V_O + H + F complex near the a-Al₂O₃/a-InGaZnO₄ interface, within non-crystalline Al₂O₃, 5.1 Å from interface no. 1 by TASK (remark: one site in one model; a metastable level in HSE06; the same calculation in HSE06 missed its lab check) -> (+1/0) charge transition level above the a-InGaZnO₄ VBM 0.40 eV
N_O near the a-SiO₂/a-InGaZnO₄ interface, mixed Ga/In/Zn coordination (1/1/1), 2.5 Å inside a-InGaZnO₄ from interface 1 by HISS (remark: one site in one model; a metastable level in HSE06; a nearby site is lower; a lower state of another sort isn't counted; includes a wider rearrangement of the stack; not converged with the cell's size; the same calculation in HSE06 missed its lab check) -> (+3/+2) charge transition level above the a-InGaZnO₄ VBM 1.59 eV